According to MACE-MPA-0 (machine-learned potential), orthorhombic Cu₃Rh₅ [Cmmm] has a compression modulus of 193 GPa.